* Mn3Fe (Pm-3m): r²SCAN (remark: doubtful) enthalpy of mixing ΔH_mix with respect to pure Fm-3m iron and Fm-3m manganese -22.01 meV per atom